Calculated properties

crystal; symmetry; case; method; remark; result
InF3 surface with (01-12) orientation; -; "ligand transfer F* + BCl3 → Cl* + BFCl2, which hands Cl to a top In atom (originally bonded to 6 F; already with 2 Cl in place of as many F), simulation cell with a 1.17 nm² cross-section parallel to the surface"; RPBE//r2SCAN+rVV10; "r2SCAN+rVV10 missed its lab check on barriers; the saddle may be that of another motion"; "E(TS) − E(adsorbed state) 0.90 eV; ETS − E_separated reactants 0.51 eV; reverse barrier (from the adsorbed state) 0.80 eV"
NbN (niobium nitride); P-6m2; gold diffusion via vacancies, on the N sublattice, in a pair with one N vacancy; optB86b-vdW on r2SCAN geometries; the same calculation in r2SCAN missed its lab check; Q at fixed vacancy concentration 2.39 eV
solid Fe(tmeda)(hfac)2; -; molecular crystal, space group C2/c, 2 formula units per primitive cell; rev-vdW-DF2; "this method missed its lab check on differences between like compounds; melting and decomposition are ignored; this method overstates metal-organics' vapor pressures, on average over tenfold; a very soft mode may overstate the entropy and pressure; this functional's sublimation energies depend on the pseudopotentials"; "log10 of the 25 °C saturation vapor pressure in Pa -2.0; log10 of the 50 °C saturation vapor pressure in Pa -0.4; log10 of the 100 °C saturation vapor pressure in Pa 2.2; log10 of the 150 °C saturation vapor pressure in Pa 4.1; T_subl at p_sat = 1 Torr 372 K"
polar orthorhombic (Pca21) Hf0.5Zr0.5O2 with Ba on 3.12% of the cation sites and W on 3.12% of the cation sites; -; stress-free, one quasi-random Hf15Zr15BaWO64 cell; HSE06; not checked against measurements; "a 5.294 Å; cell length b 5.070 Å; c-axis lattice constant 5.102 Å"
individual Cr atom on the (111) surface of Pt; -; -; PBEsol; the same calculation in r2SCAN+rVV10 missed its lab check on barriers; hopping diffusion barrier E_hop along the lowest-barrier direction 0.147 eV
HfO2(-111) (monoclinic, fluorinated, F coverage 18.3 nm⁻²); -; "F atom (bonded to W; F-W 1.82 Å) of intact adsorbed WF6, coverage = 0.76/nm2"; r2SCAN on r2SCAN+rVV10 geometries; "the surface is metastable, as it has a lower form; a bond of the surface opens; less sure, as electrons probably drifted into a level that the hole pulls down"; "q_Bader(F) with the core hole (hole charge included) 0.08 e; number of electrons gained by the adsorbate on core-hole formation from Bader analysis, which overestimates the charge transfer 0.08"
the second intermediate in the aqueous cleavage of the Sn-O bond of Sn(OH)3-OIn(OH)2(H2O) (a cluster model of an oxide of In, Ga, Zn or Sn, such as IGZO or ITO) by H3PO4; -; "3 further explicit waters, etchant at 1 mol/L, a path on which the metal first binds the new group; at this point: with the bond whole and a new group other than water on the metal"; ωB97M-V/SMD//B3LYP-D4; -; "WBI of the Sn–O bond to the leaving group 0.20; intrinsic atomic orbital (IAO) charge of the departing oxygen -0.70 e"
gas-phase abstraction Cu(hfac)(cod) + H → Cu(cyclo[CH2CH2CHCHCH2CHCHCH])(hfac) + H2; -; cod: 1,5-cyclooctadiene, hfac: hexafluoroacetylacetonate; ωB97M-V//ωB97X-D3(BJ); -; "Eckart tunnelling factor κ at 100 °C for the highest TS 3.6; Eckart tunnelling factor κ at 200 °C for the highest TS 2.2; Eckart tunnelling factor κ at 300 °C for the highest TS 1.7; Eckart tunnelling factor κ at 400 °C for the highest TS 1.5"
Si0.5Ge0.5(100), with OH on each dimer's Si and H on its Ge, on alternate sides of the row; -; etch step (*GeH)(*Si)2Si(OH) + HCl(g) → (*GeH)(*Si)SiCl(OH) + *SiH (HCl breaking the Si-Si back bond), at a site where one Si atom starts bonded to O at 1.66, Si at 2.35, Si at 2.37, Ge at 2.47 Å, 1.22 nm² cell; transition-state theory on HSE06-D3(BJ)//r2SCAN+rVV10; "r2SCAN+rVV10 missed its lab check on barriers; a lower path may exist; one random arrangement of the alloy"; "log10 of the reaction rate per free site (s⁻¹) from the gas at 1 Torr and 25 °C -15.6; log10 of the reaction rate per free site (s⁻¹) from the gas at 1 Torr and 250 °C -7.7; log10 of the reaction rate per free site (s⁻¹) from the gas at 1 Torr and 600 °C -3.4; log10 of the first-order rate constant in s⁻¹ for reaction of the adsorbed reactant at 25 °C -13.6; log10 of the first-order rate constant in s⁻¹ for reaction of the adsorbed reactant at 250 °C -2.4; log10 of the first-order rate constant in s⁻¹ for reaction of the adsorbed reactant at 600 °C 3.6"
substitutional La on an Si site near the amorphous La2O3/amorphous SiO2 interface; -; 6.1 Å into the amorphous SiO2 from interface 1, at a site bonded to 4 O, Fermi level at the VBM of amorphous La2O3, against double hcp La and Si; HSE06; "one site in one model; a hybrid's energy for a metal is a doubtful reference; not checked against measurements"; defect formation energy in charge state -1 2.49 eV
Rh(CH2CHCH2)3 adsorbed on the Rh(111) surface precovered with 1.9 × 10^14 CH2CHCH2/cm²; -; 1.57 nm² of surface per periodic cell; rev-vdW-DF2; "this method missed its lab check on clean surfaces; it may split as it lands"; change in E_ads with respect to the pristine surface (positive = less strongly bound) 0.29 eV
near-interface Ge dangling bond with three O back-bonds at GeO2/Ge(001); -; 3.7 Å into the amorphous GeO2 from interface 2, total charge 0, reaction: Ge• + HF → Ge-F + H; LC-ωPBE; "one path at one site in one model; not checked against measurements"; reaction energy (negative = exothermic) 1.04 eV
GaAs (gallium arsenide); -; gallium-site vacancy complexed with a beryllium-for-gallium substitution, net spin moment: 0 μB for charge 0, 1 μB for charge -1, metastable defect configuration for charge -1; HISS; "the same atoms are lower as another defect; the spin is unsure; may be a broken-symmetry spin state; other motions may carry the capture; such barriers missed their lab check, and real ones can be far lower"; Marcus barrier for electron capture in charge state 0 0.77 eV
Si(110), with one F on each top Si atom; -; "etch step (*Si)SiF3 + H2O(g) → *SiH + SiF3(OH)(g) (H2O breaking the last Si-Si back bond; once the site has reacted with 2 F2), 1.25 nm² cell"; r2SCAN+rVV10; may include the relief of strain in an etched pit; zero-point contribution to ΔE_rxn from separated reactants to separated products -0.03 eV
cassiterite (tin dioxide); -; bismuth-for-tin substitution, charge 0, spin 1/2, about D2h symmetry, nucleus: Sn with 6 O at 2.05 to 2.08 Å, 3.25 Å from the atom with the most spin, mean of 2 alike; PBEsol on HSE06 geometries; -; Voronoi spin population of the atom 0.005 electrons
baddeleyite (zirconia); -; hafnium-for-zirconium substitution complexed with a gallium-for-zirconium substitution, charge 0, spin 1/2, about C1 symmetry, nucleus: O with 1 Ga at 1.91 Å and 2 Zr at 2.03 to 2.15 Å, 2.74 Å from the atom with the most spin; HSE06; a lower, rearranged state exists; atomic p spin population ρp (PAW sphere) 0.016 electrons
C-type yttrium oxide; -; copper-for-yttrium substitution, charge +2, spin 1, on the Y site with 6 O at a mean 2.28 Å, about C1 symmetry, nucleus: Y with 6 O at 2.18 to 2.36 Å, 2.27 Å from the atom with the most spin; r2SCAN on HSE06 geometries; "hardly checked against measurements for such a metal; a lower, rearranged state exists; the isotropic part lacks core polarization"; "isotropic hyperfine constant a of yttrium-89 5.85 MHz; ⁸⁹Y uniaxial hyperfine constant (A∥ − a_iso)/2 -1.18 MHz"
anatase-type TiO2 containing 1 interstitial H and 1 Ti-site In for every 16 formula units; -; lowest-energy configuration located, no residual stress, space group Pm, ideal anatase a ≤ b, single domain, 0 K, constant-strain (clamped) conditions; PBEsol; "the same calculation in r2SCAN+rVV10 missed its lab check; the cell is polar, so this may be a frozen ferroelectric's response"; "mean static relative permittivity 60.9; static relative permittivity along the a axis 88.1; b-axis static dielectric constant 66.2; static dielectric constant along c 28.3"
a single Nb adatom at a close-packed step of V(110); -; -; RPBE; "the same calculation in r2SCAN+rVV10 missed its lab check on metal adatoms; the program warned about an electronic state"; adsorption energy of the adatom attached to the step from the lower terrace, free-atom reference (negative = bound) -6.259 eV
hexagonal germanium dioxide; -; silicon-for-germanium substitution, charge 0, C2 symmetry, local vibrational mode: the 5th highest of 10, in a phonon gap; r2SCAN; its lab check passed, but had no case like this; ²⁸Si→³⁰Si isotope shift of the harmonic frequency for the defect's Si atom -7.7 1/cm
AlN (aluminum nitride); -; gold-for-aluminum substitution, charge 0, spin 1, about C1 symmetry, nucleus: Au with 4 N at 2.11 to 2.18 Å, part of the defect and with the most spin; r2SCAN on HSE06 geometries; -; Voronoi spin population of the atom 0.619 electrons
gas-phase dissociation CoCp(OH2) → CoCp + H2O; -; -; CCSD(T)//ωB97X-D3(BJ); "not checked against measurements; some of this molecule's thresholds have a large triples correction"; D_0 0.90 eV
reaction Ir(C2H4)2(Cp)* → Ir(cyclo[CCHCHCHCH])(C2H4)2* + H* on Ir(211) precovered with 7.7 NH per nm²; -; 1.82 nm² of surface per periodic cell; r2SCAN+rVV10//rev-vdW-DF2; "the same calculation in rev-vdW-DF2 missed its lab check on clean surfaces' barriers; an adsorbate's ring lies on the surface, and has nearly left its metal"; reaction barrier measured from the adsorbed reactant 1.13 eV
BN; -; recoiling B atom, hexagonal BN structure, bonded to 3 N, 192-atom cell at 0 K, at r2SCAN+rVV10's lattice, kicked about 3° off [11-20], 33° from pointing at a bonded neighbour, on a line that passes 0.1 Å from the B atom 2.5 Å ahead, one trajectory after a recoil of 81 eV; r2SCAN molecular dynamics; -; "t(E_pot,max) 24.4 fs; PKA displacement magnitude Δr at maximum E_pot 1.67 Å; closest approach between any two boron atoms in the cell 1.04 Å; closest approach between any boron atom and any nitrogen atom in the cell 0.82 Å; closest approach between any two nitrogen atoms in the cell 1.34 Å"
GaN (gallium nitride); -; fluorine-for-nitrogen substitution complexed with a beryllium-for-gallium substitution, Cs-symmetric defect, net charge +1; RPBE at r2SCAN's lattice; -; "average distance between the defect Be atom and 3 neighboring N atoms 1.698 Å; average distance between the defect F atom and 3 neighboring Ga atoms 2.140 Å"
HfSiO4; I41/amd; F on O's site next to N on O's site, charge +1, spin 1/2, about Cs symmetry, nucleus: F with 1 Si at 1.66 Å and 2 Hf at 2.31 to 2.61 Å, part of the defect, 2.58 Å from the atom with the most spin; DD-PBE0 on HSE06 geometries; -; "isotropic ¹⁹F hyperfine coupling constant -14.9 MHz; axial component b of the fluorine-19 hyperfine interaction (A∥ = a_iso + 2b) 2.09 MHz; Voronoi spin population of the atom -0.001 electrons"
SiO2 on (11-20) 4H-SiC; -; "added Si atom (bonded to 1 C at 1.98 Å and 3 Si at 2.18 to 2.32 Å; 2.0 Å into the 4H-SiC from the interface) at Si on C's site (charge 0; 2.0 Å into the 4H-SiC from the interface) in a stack"; HSE06; one small model of the interface; Si IAO charge (ground state) 0.07 e
clean (100) surface of germanium with p(2×2) ordering of buckled dimers; -; "surface Ge atom (bonded to 2 Ge, and to C of the adsorbate; 0.6 Å below the adsorbate-free surface's top heavy atom) beside reacted CH2 (inserted into a surface Ge-Ge bond), coverage = 0.78/nm2"; r2SCAN ΔSCF on r2SCAN+rVV10 geometries; "a 3p hole stands in for the 3d one; other products may be lower"; initial-state component of the Ge 3d5/2 binding energy shift with respect to the substrate line 0.40 eV
Ru(0001) with a quarter monolayer of atomic oxygen adsorbed at hcp hollows in a (2×2) arrangement; -; "C atom (in C8H20N2Si; bonded to N and 3 C; C-N 1.47 Å, C-C 1.53 Å) of reacted SiH2(NHtBu)2 (split into C8H20N2Si (on O and Ru) and 2 × H (on Ru)), coverage = 0.57/nm2"; RPBE ΔSCF on r2SCAN+rVV10 geometries; "its lab check passed, but had no case like this; other products may be lower"; C 1s binding energy (referenced to the Fermi level, calibrated to one measured line) 285.84 eV
O interstitial near the amorphous Al2O3/amorphous InGa3Zn2O8 interface; -; a-InGa3Zn2O8, 2.2 Å from interface 1, neighbours 1 Al + 1 In + 1 Zn at q = +2, 2 Al + 1 Ga + 1 Zn at q = -2; HSE06; one site in one model; "integrated spin density in charge state 0 0.00 Bohr magnetons; distance from the O atom to its nearest bonded neighbour, O, charge state 0 1.491 Å; intrinsic atomic orbital (IAO) partial charge of O in charge state 0 -0.49 e"
Ga on Hf's site near the interface of amorphous HfO2 on amorphous InGaZnO4; -; 2.0 Å into the amorphous HfO2 from interface 2, at a site bonded to 6 O, Fermi level at the VBM of amorphous InGaZnO4, against α-Ga and hcp Hf; r2SCAN; "one site in one model; not checked against measurements"; defect formation energy in charge state -1 7.63 eV
gaseous Fe(C14H14O) (C14H14O has SMILES CC(CC([O-])=C1C=CC=C1)c1cc[cH-]c1); -; from the crystal with space group P212121, 4 formula units per primitive cell; rev-vdW-DF2; -; "dipole moment μ 3.69 D; lowest ω_harm 48 1/cm; Fe-C bond length (avg.) 2.032 Å"